Computed values

Q: What does DFT-r2SCAN give for AlAu3Pb4Sr2 in No. 115 (cell parameters taken from Sr2Au3AlGe4)?
A: The mean distance to the nearest neighbour is 2.731 Å and the mean distance from the Pb site to its first shell of neighbours is 2.649 Å.

Q: What does DFT-HSE06 give for Al6LaMn2Y in No. 225 (remark: doubtful: it includes the strain energy of another functional's geometry)?
A: The energy of formation is -0.04 eV/atom.